First-principles data

Calculations on the Hf(Sc) defect in Pt2ScY (space group Fm-3m, cubic) (1 out of 8) with LDA (remark: doubtful: it includes the strain energy of another functional's geometry) yield a substitution energy of 0.52 eV. With PBEsol, we obtain for the Sc(Cu) defect in Cu2SrO2 (space group I41/amd, tetragonal) (1 out of 12) a substitution energy of -1.09 eV. With r2SCAN+D4+SOC, we obtain for the Sb(Se) defect (3-fold site) in Se2Cl (space group C2/m, monoclinic) (1 out of 24) (remark: doubtful: it includes the strain energy of another functional's geometry) a substitution energy of -0.56 eV. With PBEsol, we obtain for the Cd(In) defect in GaInNAs (space group P3m1, trigonal) (1 out of 9) a substitution energy of 0.45 eV.